Calculated properties

Formula; Case; Theory; Remark; Equilibrium trap charge state with E_F at E_v of Si [e]; q at E_F = E_CBM of Si [e]
Si DB with three O nearest neighbours near the Si(001)/SiO2 interface (model #2); depth in a-SiO2 = 2.6 Å, relative to interface 1; HISS; "one site in one model; shallow levels aren't counted; its depth differs with its charge"; 1; 0.00
vacant O site near the interface of the HfO2/SiO2 stack on the (001) face of Si; Hf-coordinated site (CN = 3) in a-HfO2, d = 1.1 Å from interface 2, the first SiO2/HfO2 junction; TASK; "one site in one model; shallow levels aren't counted; a lower structure may be missing"; 2; 0.00
interstitial H near the interface of Si3N4 on Si(001); 0.3 Å into the Si from interface 2, bonded to 1 N at charge +1, bonded to 1 N at charge -1; DFT (r2SCAN); "one site in one model; shallow levels aren't counted; the H stays a proton, with its electrons on the stack's own atoms"; 1; 0.00
Si4O5N2 on Si(001); Si dangling bond (backed by three Si, a centre of the Pb family) with added S near the interface, 0.9 Å into the Si from interface 1; HISS; "one site in one model; shallow levels aren't counted; a lower structure may be missing; the passivant also bonds to other atoms; a nearby site is lower; a lower state of another sort isn't counted; includes a wider rearrangement of the stack"; 1; -1